Cs2TlFeF6 (Fm-3m): theory against experiment

Lattice constant a
- calculated, PBE+U: 9.377 Å
- calculated, DFT (LDA): 8.97 Å
- calculated, DFT (PBE): 9.375 Å
- experiment: 9.222 Å (cubic elpasolite)